First-principles data

Within r2SCAN meta-GGA, a sheet of MoSe2 (+0.75% biaxial strain in its plane) is found to have a calculated bandgap of 1.5 eV.
Within rVV10, alpha-SnS in Pnma (+1.2% biaxial strain in the (100) plane) is found to have a calculated bandgap of 1.0 eV. Experiment gives unstrained SnS (herzenbergite, Pnma) a band gap of 1.1 eV (indirect).